CdAl3SiN5 (space group P21) / r2SCAN+rVV10 / bulk modulus 205 GPa
PtGa2O5 (space group C2/m) / r²SCAN / bulk modulus 113 GPa
NaTl6In7S14 (space group R-3) / r²SCAN / bulk modulus 54 GPa
stannite Cu2CdGeSe4 (space group I-42m) / r²SCAN / bulk modulus 64 GPa
V5P3N (space group P63/mcm) / r²SCAN / bulk modulus 198 GPa
PrFeOS2 (space group Pbcm) / r²SCAN / bulk modulus 85 GPa
Cu2GaAlSe4 (space group P2221) / r²SCAN / bulk modulus 71 GPa
Pt4CuInBi3 (space group P-6m2) / r²SCAN / bulk modulus 126 GPa
Y3VO6 (space group R-3) / r2SCAN+U / bulk modulus 159 GPa
Sr4BiSbTe (space group I212121) / r2SCAN+rVV10 / bulk modulus 35 GPa
B2 LuIr (space group Pm-3m) / r²SCAN / bulk modulus 160 GPa
Na7Ge3Se7 (space group P-1) / r2SCAN+rVV10 / bulk modulus 27 GPa
MoRe (space group Pm-3m) / r²SCAN / bulk modulus 327 GPa
Y2BC2 (space group I4/mmm) / GGA-PBEsol / bulk modulus 123 GPa
MgAl2 (space group Fd-3m) / r²SCAN / bulk modulus 69 GPa
NaLiCaMgP2 (space group P3m1) / r²SCAN / bulk modulus 52 GPa